| Crystal | System | Method | Remark | Result |
|---|---|---|---|---|
| RuH(PF3)* dissociation to Ru(PF3)* + H* over the Ru/Si-terminated CsCl-type RuSi(110) slab | - | r2SCAN+rVV10//rev-vdW-DF2 | this method puts whole depositions too far uphill | reaction energy at infinite separation of the adsorbed species 0.54 eV |
| normal-density amorphous SiO2 generated by bond switching | one H2O molecule | transition-state theory on rev-vdW-DF2 on r2SCAN+rVV10 geometries | not checked against measurements; the glass is a bond-switching model; may hold only below about 10^4 Pa; uncertain by an order of magnitude or more; a real film may be far more permeable; in some cells a lower path may be missing | median log10 gas permeability over 5 cells (mol·m⁻¹·s⁻¹·Pa⁻¹, dilute limit, 25 °C) -20.6 |
| adsorbed CHCHCHCHC on Ni(111) | - | rev-vdW-DF2 | - | total net Bader charge summed over the adsorbate atoms -0.78 e; work-function difference between the surface with and without the adsorbate, one adsorbate per 0.85 nm² -0.85 eV; highest harmonic vibrational frequency of the adsorbate 3077 cm-1 |
| the reaction SiHF* → SiF* + H* on W(110) | - | harmonic transition-state theory on r2SCAN+rVV10//rev-vdW-DF2 | the same calculation in rev-vdW-DF2 missed its lab check on barriers | log10(k1/s⁻¹), forward step, T = 200 °C 13.0; log10(k1/s⁻¹), forward step, T = 300 °C 13.0; log10(k1/s⁻¹), forward step, T = 400 °C 13.0; log10 of the reverse rate coefficient in s⁻¹ per surface site at 300 °C, for unit coverages of the reacting species 8.6 |
| the gas-phase reaction Si(OMe)4 → SiH(OMe)3 + HCHO | - | PBE0-D3(BJ) | not checked against measurements | Δ‡H at 298 K (one step) 310.5 kJ/mol; entropy of activation at 298 K and 1 bar (one step) -10 J/(mol K) |
| Si-Si bond breaking in Si(OSiH3)2(SiH3)-SiH3 (cluster model of Si with a native oxide overlayer, etchant: OH⁻, solvent: water) | 3 further explicit waters, etchant at 1 mol/L, associative path | PBE0-D3(BJ)/SMD//B3LYP-D4 | this method missed its lab check | Gibbs free energy of the reactant complex relative to the separated reactants at 25 °C 37.5 kJ/mol; ΔG of the first intermediate (adduct) vs. separated reactants at 25 °C 8.1 kJ/mol; Gibbs free energy of TS2 (Si–Si bond cleavage) relative to the separated reactants at 25 °C 14.3 kJ/mol; relative free energy of the bond-cleaved second intermediate bearing a new group on its center (25 °C, sum of isolated reactants set to zero) -6.0 kJ/mol; ΔG(separated reactants → H-transfer TS3) at 25 °C -10.1 kJ/mol; free energy of the product complex with respect to the isolated reactants at 25 °C -111.7 kJ/mol |
| an O vacancy in amorphous In-Ga oxide (In:Ga = 1:5) | 180-atom sample no. 5 | r2SCAN + transition-state theory | a learned potential made the glass; not checked against measurements | defect diffusivity at 100 °C in charge state +2, as log10(D in cm²/s) -20.0; defect diffusivity at 200 °C in charge state +2, as log10(D in cm²/s) -16.1; defect diffusivity at 300 °C in charge state +2, as log10(D in cm²/s) -13.5; defect diffusivity at 400 °C in charge state +2, as log10(D in cm²/s) -11.7 |
| H/O/TiN(111) with a full O layer on the next-layer N sites and an H:O ratio of 1:3, H sitting on O | 3-hexyne adsorbed, 0.93 nm² cell | optB88-vdW//r2SCAN+rVV10 | not checked against measurements | adsorption energy of the intact molecule, negative when bound -0.98 eV |